DFT results

crystal, system, functional, remark, activation barrier (from the adsorbed state) [eV], transition-state energy (relative to the separated reactants) [eV]
methylated amorphous SiO2 with 2.8 × 10¹⁴ Si-CH3/cm² and 1.4 × 10¹⁴ OH/cm² (SiOCH model), "reaction O-H* + SiMe2(tBu)(NMe2) → O-SiMe2(tBu)* + HNMe2 (SiMe2(tBu)(NMe2) = (tert-butyl)(dimethylamino)dimethylsilane), surface cell area 1.45 nm²", rev-vdW-DF2//r2SCAN+rVV10, r2SCAN+rVV10 missed its lab check on barriers; one patch of a glass that a learned potential made; the slab may have a lower form, 0.59, -0.23
Si(100)-(2×1):Cl with one Cl per dimer atom, "reaction GeH4 → GeH3* + H* (opening one of the surface's Si-Si bonds), surface cell area 1.18 nm²", HSE06-D3(BJ)//r2SCAN+rVV10, "r2SCAN+rVV10 missed its lab check on barriers; an approximate top, which may be no true saddle", 2.09, 1.90